First-principles data

cubic ordered Hg₀.₂₅Cd₀.₇₅Se in P4̄3m by r²SCAN => Fröhlich binding energy for holes 21 meV, Fröhlich binding energy for electrons 7 meV